Computed values

When hexagonal Mo2Mn3Si in P63/mmc, hexagonal (double counting: fixed, kelvin: 600) is calculated with PBEsol+DMFT at 600 K with a fixed double counting, the magnetic ions' share of the states at the poorer edge of the gap by DMFT, taken as 0 if there is no gap or a wide band sets it is 0.0 % and the mean lasting moment of the Mn atoms by DMFT is 1.3 μB. We ran DFT-r2SCAN on TlLaOSe in P4/nmm and found that its density is 7.38 g/cm³, its energy above competing phases is 36 meV/atom and its cohesive energy is 5.10 eV/atom. When HgCdO2 in R-3m is calculated with r²SCANh, the calculated band gap is 1.74 eV. We ran r²SCAN+rVV10 on tetragonal Cs3CdI5 in I4/mcm, tetragonal and found that its magnetic moment is 0.00 μB per atom. We ran DFT-PBE on hexagonal SrRu6BAs3 in P-6m2, hexagonal and found that its bulk modulus is 187 GPa. When tetragonal UHf3N4 in I4/mmm, tetragonal is calculated with DFT-r2SCAN, the calculated band gap is 0.00 eV. We ran DFT-r2SCAN on tetragonal YMn2P2 in I4/mmm, tetragonal and found that its volume is 16.1 Å³ per atom. We ran DFT-r2SCAN on monoclinic Cm2Mo3Si4 in P21/c, monoclinic and found that its largest atomic moment is 6.68 μB, its magnetisation is 1.00 T, its size of the spin polarisation at Fermi level is 5 % and its lead of parallel spins over the best other order is 14 meV per magnetic atom.